{"formula": "cubic SnCoMn₂", "sg": "F-43m", "xc": "PBEsol+SOC", "theoretical band gap [eV]": 0.00}
{"formula": "TaAlW6", "sg": "P4/mmm", "xc": "LDA", "theoretical band gap [eV]": 0.00}
{"formula": "tetragonal SnNiZr₄", "sg": "I422", "case": "on the lattice of Zr4NiGe", "xc": "HSE06", "theoretical band gap [eV]": 0.00}
{"formula": "monoclinic Tl₂Li₂STe₂Se", "sg": "C2", "xc": "HSEsol", "theoretical band gap [eV]": 1.55}